- (11-21) CaCu5-type LaCu5 surface [P6/mmm]: r²SCAN specific surface energy 1.26 J/m²